DFT results

formula; case; theory; integrated spin magnetization in the atom's Voronoi volume [electrons]; Ns↑ − Ns↓ in the atom's PAW sphere [electrons]; PAW-sphere p spin population of the atom [electrons]
zinc-blende indium(III) phosphide; phosphorus self-interstitial (Pᵢ), charge 0, spin 1/2, about Cs symmetry, nucleus: P with 4 In at 2.52 to 2.56 Å, 4.16 Å from the atom with the most spin, mean of 2 alike; HSE06 hybrid DFT; 0.011; 0.001; 0.005